First-principles data

| crystal | symmetry | case | functional | result |
|---|---|---|---|---|
| monoclinic Au2InLa8 | C2/m, monoclinic | 197Au Mössbauer parameters | DFT (r2SCAN) | quadrupole splitting (Au) -1.52 mm/s; field gradient Vzz (Au) -13.0 ×10²¹ V/m²; field gradient's asymmetry (Au) 0.80 |
| monoclinic IrS2SeY4 | P2/m, monoclinic | 193Ir Mössbauer parameters | DFT (r2SCAN) | quadrupole splitting (Ir) -1.96 mm/s; field gradient Vzz (Ir) -12.7 ×10²¹ V/m²; field gradient's asymmetry (Ir) 0.06 |
| monoclinic Au2Mg2Pd | C2/m, monoclinic | 197Au Mössbauer parameters | DFT (r2SCAN) | quadrupole splitting (Au) -0.56 mm/s; field gradient Vzz (Au) -5.32 ×10²¹ V/m²; field gradient's asymmetry (Au) 0.05 |
| monoclinic C16H14AuI3N2S4 | P21/m, monoclinic | 197Au Mössbauer parameters | r²SCAN+rVV10 | quadrupole splitting (Au) -5.33 mm/s; field gradient Vzz (Au) -48.5 ×10²¹ V/m²; field gradient's asymmetry (Au) 0.46 |
| La2RuAuC | P4/mmm | 197Au Mössbauer spectrum | DFT (r2SCAN) | quadrupole splitting (Au) 0.07 mm/s |
| Zr3Ru2Au | P4/mmm | 197Au Mössbauer spectrum | DFT (r2SCAN) | quadrupole splitting (Au) 0.07 mm/s; field gradient Vzz (Au) 0.69 ×10²¹ V/m²; field gradient's asymmetry (Au) 0.00 |
| Y3IrIn3Ge2 | P-62m | 193Ir Mössbauer spectrum | DFT (r2SCAN) | quadrupole splitting (Ir) 0.91 mm/s; field gradient Vzz (Ir) 5.87 ×10²¹ V/m²; field gradient's asymmetry (Ir) 0.00 |
| monoclinic AuPd4Pt2 | C2/m, monoclinic | 197Au Mössbauer parameters | DFT (r2SCAN) | quadrupole splitting (Au) -0.13 mm/s; field gradient Vzz (Au) -1.10 ×10²¹ V/m²; field gradient's asymmetry (Au) 0.88 |
| cubic AgAu4Ca | F-43m, cubic | 197Au Mössbauer parameters | DFT (r2SCAN) | quadrupole splitting (Au) -3.04 mm/s; field gradient Vzz (Au) -28.7 ×10²¹ V/m²; field gradient's asymmetry (Au) 0.00 |
| monoclinic AuCuSe4 | P2/c, monoclinic | 197Au Mössbauer parameters | DFT (r2SCAN) | quadrupole splitting (Au) 2.42 mm/s; field gradient Vzz (Au) 22.2 ×10²¹ V/m²; field gradient's asymmetry (Au) 0.40 |
| tetragonal AlIrPtTi | I-4m2, tetragonal | 193Ir Mössbauer parameters | DFT (r2SCAN) | quadrupole splitting (Ir) -1.18 mm/s; field gradient Vzz (Ir) -7.67 ×10²¹ V/m²; field gradient's asymmetry (Ir) 0.00 |
| tetragonal CaGe6Ir4 | I-42m, tetragonal | 193Ir Mössbauer parameters | DFT (r2SCAN) | quadrupole splitting (Ir) 1.50 mm/s; field gradient Vzz (Ir) 9.67 ×10²¹ V/m²; field gradient's asymmetry (Ir) 0.17 |